Computed values

[HSE06+rVV10 on r²SCAN+rVV10 geometries] one Zn atom on free-standing graphene with a divacancy whose 4 rim atoms are each terminated by one H (remark: the same calculation in r2SCAN+rVV10 missed its lab check): binding strength at the deepest site, measured from the isolated atom (positive if bound) = 0.18 eV, ΔE_TS for atom permeation, referenced to the gas-phase atom = 2.58 eV, ΔE_min (ref. adatom on pristine sheet) = -0.03 eV, transition-state energy for passing through the sheet, relative to an adatom on the pristine sheet = 2.73 eV
[DFT (r2SCAN)] aluminum [Fm-3m], Si-F complex (substitutional Si and off-center substitutional F on two Al sites), 108-site supercell (remark: this method missed its lab check on indium's pairs in Cu and Ag; may include binding to the vacancy beside F): maximum binding energy among the configurations examined (attraction positive) = 0.112 eV
[RPBE on rescaled r²SCAN geometries] ruthenium [P6_3/mmc], Al–Al solute pair (both atoms on Ru lattice sites), 96-site supercell (remark: the same calculation in r2SCAN missed its lab check on indium's pairs in Cu and Ag; the interaction reaches far, so further shells and periodic images may matter): maximum binding energy among the configurations examined (attraction positive) = 0.085 eV
[RPBE on r²SCAN+rVV10 geometries] single Ir atom on free-standing monolayer 1H-MoTe2 with a single Mo vacancy (remark: the same calculation in r2SCAN+rVV10 missed its lab check): binding strength at the deepest site, measured from the isolated atom (positive if bound) = 8.55 eV, ΔE_TS for atom permeation, referenced to the gas-phase atom = -4.26 eV, ΔE_min (ref. adatom on pristine sheet) = -5.82 eV, transition-state energy for passing through the sheet, relative to an adatom on the pristine sheet = -1.54 eV
[HSE06+rVV10 on r²SCAN+rVV10 geometries] one Ir atom on free-standing graphene with a single C vacancy, at 4% biaxial tension (remark: the same calculation in r2SCAN+rVV10 missed its lab check): binding strength at the deepest site, measured from the isolated atom (positive if bound) = 10.35 eV, ΔE_TS for atom permeation, referenced to the gas-phase atom = -8.60 eV, ΔE_min (ref. adatom on pristine sheet) = -8.80 eV, transition-state energy for passing through the sheet, relative to an adatom on the pristine sheet = -7.06 eV
[RPBE on r²SCAN+rVV10 geometries] single Re atom on unsupported graphene with one V_C point defect (remark: the same calculation in r2SCAN+rVV10 missed its lab check; a second code binds it more weakly): binding strength at the deepest site, measured from the isolated atom (positive if bound) = 7.39 eV, ΔE_TS for atom permeation, referenced to the gas-phase atom = -3.57 eV
[r²SCAN+rVV10] single Ir adatom on a free-standing pristine 1H-WS2 monolayer (remark: this method missed its lab check): binding strength at the deepest site, measured from the isolated atom (positive if bound) = 2.81 eV, ΔE_TS for atom permeation, referenced to the gas-phase atom = 0.91 eV, energy relative to bulk Ir at its deepest site = 4.78 eV, energy relative to bulk Ir at the transition state for passing through = 8.49 eV
[HSE06+rVV10 on r²SCAN+rVV10 geometries] Bi single atom on suspended monolayer h-BN containing a four-atom vacancy cluster (B + 3 nearest neighbours) (remark: the same calculation in r2SCAN+rVV10 missed its lab check): binding strength at the deepest site, measured from the isolated atom (positive if bound) = 1.32 eV, ΔE_TS for atom permeation, referenced to the gas-phase atom = 1.86 eV, ΔE_min (ref. adatom on pristine sheet) = -1.14 eV, transition-state energy for passing through the sheet, relative to an adatom on the pristine sheet = 2.04 eV
[HSE06+rVV10 on r²SCAN+rVV10 geometries] single Fe atom on freestanding 1H-MoS2 monolayer with an S divacancy formed by removing the top and bottom S atoms of one column (remark: the same calculation in r2SCAN+rVV10 missed its lab check): binding strength at the deepest site, measured from the isolated atom (positive if bound) = 3.22 eV, ΔE_TS for atom permeation, referenced to the gas-phase atom = 0.12 eV, ΔE_min (ref. adatom on pristine sheet) = -2.19 eV, transition-state energy for passing through the sheet, relative to an adatom on the pristine sheet = 1.16 eV
[RPBE on r²SCAN+rVV10 geometries] Au (single atom) / free-standing pristine 1L 1T-SnS2 (remark: the same calculation in r2SCAN+rVV10 missed its lab check): binding strength at the deepest site, measured from the isolated atom (positive if bound) = 0.86 eV, ΔE_TS for atom permeation, referenced to the gas-phase atom = 1.36 eV
[HSE06+rVV10 on r²SCAN+rVV10 geometries] single Cd atom on free-standing graphene with a six-atom hole (one ring) (remark: the same calculation in r2SCAN+rVV10 missed its lab check): binding strength at the deepest site, measured from the isolated atom (positive if bound) = 3.31 eV, ΔE_min (ref. adatom on pristine sheet) = -3.14 eV
[RPBE on r²SCAN+rVV10 geometries] single Cd atom on free-standing monolayer 1H-MoSe2 with a single Mo vacancy (remark: the same calculation in r2SCAN+rVV10 missed its lab check): binding strength at the deepest site, measured from the isolated atom (positive if bound) = 1.00 eV, ΔE_min (ref. adatom on pristine sheet) = -1.16 eV
[rev-vdW-DF2 on r²SCAN+rVV10 geometries] single Rh atom on suspended single-layer GaS with one V_S in the top face (remark: the same calculation in r2SCAN+rVV10 missed its lab check): binding strength at the deepest site, measured from the isolated atom (positive if bound) = 6.49 eV, ΔE_TS for atom permeation, referenced to the gas-phase atom = -2.80 eV, ΔE_min (ref. adatom on pristine sheet) = -3.76 eV, transition-state energy for passing through the sheet, relative to an adatom on the pristine sheet = -0.08 eV
[RPBE on r²SCAN+rVV10 geometries] single Fe atom on freestanding pristine monolayer GaSe (remark: the same calculation in r2SCAN+rVV10 missed its lab check): binding strength at the deepest site, measured from the isolated atom (positive if bound) = 2.50 eV, ΔE_TS for atom permeation, referenced to the gas-phase atom = -0.29 eV
[RPBE on r²SCAN+rVV10 geometries] 1T-SnS2 monolayer, free-standing, with one top-side S point vacancy and one W atom (remark: the same calculation in r2SCAN+rVV10 missed its lab check; may not be converged): binding strength at the deepest site, measured from the isolated atom (positive if bound) = 7.64 eV, ΔE_TS for atom permeation, referenced to the gas-phase atom = -4.43 eV, ΔE_min (ref. adatom on pristine sheet) = -2.44 eV, transition-state energy for passing through the sheet, relative to an adatom on the pristine sheet = 0.77 eV
[r²SCAN+rVV10] 1T-HfSe2 monolayer, free-standing, with one top-side Se point vacancy and one W atom (remark: this method missed its lab check): binding strength at the deepest site, measured from the isolated atom (positive if bound) = 4.55 eV, energy relative to bulk W at its deepest site = 3.80 eV, ΔE_min (ref. adatom on pristine sheet) = -0.53 eV
[rev-vdW-DF2 on r²SCAN+rVV10 geometries] lone scandium atom on a free-standing one-layer 1H-MoSe2 membrane with one missing Se atom in the top face (remark: the same calculation in r2SCAN+rVV10 missed its lab check): binding strength at the deepest site, measured from the isolated atom (positive if bound) = 5.05 eV, ΔE_TS for atom permeation, referenced to the gas-phase atom = -1.29 eV, ΔE_min (ref. adatom on pristine sheet) = -3.16 eV, transition-state energy for passing through the sheet, relative to an adatom on the pristine sheet = 0.60 eV
[r²SCAN+rVV10] single Cr atom on freestanding pristine monolayer GaS (remark: this method missed its lab check): binding strength at the deepest site, measured from the isolated atom (positive if bound) = 0.90 eV, ΔE_TS for atom permeation, referenced to the gas-phase atom = 0.29 eV, energy relative to bulk Cr at its deepest site = 2.84 eV, energy relative to bulk Cr at the transition state for passing through = 4.04 eV
[HSE06+rVV10 on r²SCAN+rVV10 geometries] one Co atom on free-standing graphene with a single C vacancy (remark: the same calculation in r2SCAN+rVV10 missed its lab check): binding strength at the deepest site, measured from the isolated atom (positive if bound) = 6.16 eV, ΔE_TS for atom permeation, referenced to the gas-phase atom = -3.08 eV, ΔE_min (ref. adatom on pristine sheet) = -5.89 eV, transition-state energy for passing through the sheet, relative to an adatom on the pristine sheet = -2.81 eV
[HSE06+rVV10 on r²SCAN+rVV10 geometries] one Ag atom on suspended single-layer 1T-HfSe2 with a closest-spaced pair of V_Se, one per face (remark: the same calculation in r2SCAN+rVV10 missed its lab check; the empty opening is metastable): binding strength at the deepest site, measured from the isolated atom (positive if bound) = 3.05 eV, ΔE_TS for atom permeation, referenced to the gas-phase atom = -1.98 eV, ΔE_min (ref. adatom on pristine sheet) = -1.63 eV, transition-state energy for passing through the sheet, relative to an adatom on the pristine sheet = -0.56 eV
[rev-vdW-DF2 on r²SCAN+rVV10 geometries] one Ir atom on free-standing monolayer h-BN with a single B vacancy (remark: the same calculation in r2SCAN+rVV10 missed its lab check): binding strength at the deepest site, measured from the isolated atom (positive if bound) = 9.65 eV, ΔE_TS for atom permeation, referenced to the gas-phase atom = -7.52 eV, ΔE_min (ref. adatom on pristine sheet) = -8.65 eV, transition-state energy for passing through the sheet, relative to an adatom on the pristine sheet = -6.53 eV
[RPBE on r²SCAN+rVV10 geometries] one Al atom on free-standing graphene with a divacancy whose 4 rim atoms are alternately substituted by N and O (remark: the same calculation in r2SCAN+rVV10 missed its lab check): binding strength at the deepest site, measured from the isolated atom (positive if bound) = 2.69 eV, ΔE_min (ref. adatom on pristine sheet) = -2.04 eV
[RPBE on r²SCAN+rVV10 geometries] one Ru atom on free-standing monolayer 1H-WSe2 with a vacancy of one W and three of its Se neighbours (cut from the upper face) (remark: the same calculation in r2SCAN+rVV10 missed its lab check): binding strength at the deepest site, measured from the isolated atom (positive if bound) = 6.50 eV, ΔE_TS for atom permeation, referenced to the gas-phase atom = -5.17 eV, ΔE_min (ref. adatom on pristine sheet) = -4.90 eV, transition-state energy for passing through the sheet, relative to an adatom on the pristine sheet = -3.56 eV
[rev-vdW-DF2 on r²SCAN+rVV10 geometries] single Bi atom on free-standing monolayer 1H-WS2 with a single W vacancy (remark: the same calculation in r2SCAN+rVV10 missed its lab check): binding strength at the deepest site, measured from the isolated atom (positive if bound) = 3.02 eV, ΔE_TS for atom permeation, referenced to the gas-phase atom = -0.98 eV, ΔE_min (ref. adatom on pristine sheet) = -2.70 eV, transition-state energy for passing through the sheet, relative to an adatom on the pristine sheet = -0.65 eV